compound  symmetry  functional  plasma frequency ωp [eV]  vF,rms [×10⁵ m/s]  figure of merit ρ0λ [×10⁻¹⁶ Ω m²]  lowest free-carrier plasma energy [eV]  maximum plasma frequency [eV]  best-axis ρλ [×10⁻¹⁶ Ω m²]
Sr2CaPd4As3  P-4m2  DFT (r2SCAN)  2.81  3.76  24.5  2.76  2.84  21.8
Mn3Pd4Ga  I4/mmm  DFT (r2SCAN)  3.88  5.29  18.6  3.60  4.02  18.4